Within TASK on r2SCAN geometries, SnO2 (P42/mnm) with Ti on 4.17% of the Sn sites (1.1×10²¹ cm⁻³) (periodic array of neutral dopants, at the undoped r2SCAN lattice, no spin-orbit coupling) (remark: not checked against measurements) is found to have a mean energy of the lowest Ti d level in the conduction band (above the valence band edge) of 3.38 eV, a bottom of the lowest Ti d level in the conduction band (above the valence band edge) of 3.35 eV, a top of the lowest Ti d level in the conduction band (above the valence band edge) of 3.39 eV, a filling of the lowest Ti d level in the conduction band of 0.0 % and a share on Ti of the lowest Ti d level in the conduction band of 84 %. ZnO (P63mc) with Ti on 2.08% of the Zn sites (8.8×10²⁰ cm⁻³) (periodic array of neutral dopants, at the undoped r2SCAN lattice, no spin-orbit coupling) was studied in r2SCAN (remark: not checked against measurements), where its mean energy of the lowest Ti d level in the conduction band (above the valence band edge) equals 2.91 eV, its bottom of the lowest Ti d level in the conduction band (above the valence band edge) equals 2.81 eV, its top of the lowest Ti d level in the conduction band (above the valence band edge) equals 2.92 eV, its filling of the lowest Ti d level in the conduction band equals 0.0 % and its share on Ti of the lowest Ti d level in the conduction band equals 76 %.